Simulation summary

| crystal | symmetry | theory | result |
|---|---|---|---|
| Cs2Au2P2S6 | C2/m | r2SCAN+rVV10 | enthalpy of formation -0.73 eV atom⁻¹ |
| TcOsAl$_{2}$ | P4/mmm | phonons alone in r2SCAN, at 300 K | electron mean free path λ at 300 K (r2SCAN) 8.8 nm |
| CaCu$_{2}$Ga$_{2}$ | I4/mmm | DFT-r2SCAN | mass density 5.78 g/cc; energy above the lowest-energy combination of other phases 28 meV per atom; energy of cohesion 3.44 eV atom⁻¹; electronic density of states at the Fermi level N(E$_{F}$) 0.45 per eV per atom |
| Y$_{2}$Ga$_{2}$AlSi | P$\bar{6}$m2 | DFT-r2SCAN | majority-minus-minority spin polarisation of the current 0.0 % |